DFT results

crystal, space group, case, theory, formation energy [eV per atom]
Ru0.733Rh0.267Al, Pm-3m, random alloy, r²SCAN, -0.86